DFT results

When YWC2 (yttrium tungsten carbide) (Pnma) is calculated with r2SCAN, from the optical spectrum, the free-carrier plasma frequency ω_p is 3.23 eV.
We ran r²SCAN on a (310) slab of CaZn11 intermetallic (I41/amd) and found that its surface energy is 1.1 J m⁻².
When Ga2Si2O7 (C2/c) is calculated with HSE06, the calculated minimum direct energy gap is 5.98 eV.
We ran r2SCAN with independent particles and HSE06's gap, at long wavelengths on tetragonal Cu2CdGeSe4 and found that its independent-particle birefringence Δn in the long-wavelength limit is 0.144 and its zero-frequency IPA refractive index n(0) is 3.02.
We ran r2SCAN+rVV10 on ilmenite-type CaSnO3 and found that its lattice thermal conductivity along the most conductive direction at room temperature (BTE, r2SCAN) is 14.61 W/(m·K).
We ran LDA on InAsS (Pnma) and found that its modulus of rigidity (G) is 18 GPa and its E is 45 GPa.
When a (110) slab of BeGeN2 (Pna21) is calculated with r2SCAN+U, the surface energy is 2.1 J m⁻².
We ran r²SCAN on BeGeP2 (I-42d) and found that its lattice thermal conductivity along the most conductive direction at room temperature (BTE, r2SCAN) is 69.90 W/(m·K).
We ran r²SCAN on ZnCr2Te4 (zinc chromium telluride) (Fd-3m) and found that its modulus of rigidity (G) is 29 GPa and its E is 75 GPa.
We ran r²SCAN on Sc2BiTe (R-3m) and found that its crystallographic density D_x is 6.72 g/cm^3, its energy relative to the most stable decomposition products is 45 meV per atom, its E_coh per atom is 4.22 eV per atom and its DOS at the Fermi level is 0.56 per eV per atom.
We ran HSE06 on BiAsTe3 (P21/m) and found that its calculated bandgap is 0.9 eV.
When Hf5Zr2N2 (C2/m) is calculated with the bands' velocities (r2SCAN, with PBEsol's spin-orbit correction), the Drude plasma energy at the r2SCAN level, with any correction for the spin-orbit interaction is 2.37 eV.